We ran r2SCAN on Fe4Co8Al3P (iron cobalt aluminum phosphide) (R-3m) and found that its bulk modulus is 209 GPa.

When Ti13Mn5Cu6O4 (titanium manganese copper oxide) (C2/m) is calculated with r2SCAN, the volume is 13 Å³/atom.